Simulation summary

r²SCAN gives an O atom (bonded to 1 In and 2 Ga; to 2 In and 2 Ga without the defect; 3.24 Å from the defect) at an O vacancy holding one H (charge +1; as H on metal; the missing O was bonded to 3 Ga; nearest metals Ga at 1.6 Å, Ga at 2.1 Å, Ga at 2.7 Å, Ga at 2.8 Å and In at 3.3 Å) in a-InGaZnO4 (cooling rate 3 K/ps) (remark: not checked against measurements; a learned potential made the glass; includes a lasting rearrangement of the glass; without the cell's charged background, about 0.2 eV higher per unit of positive charge; with the core hole its sign may differ) an initial-state O 1s core-level shift (CLS) from the mean O binding energy in the defect-free film of 0.43 eV and an initial-state chemical shift of the O 1s XPS binding energy from the same atom's defect-free value of -0.29 eV.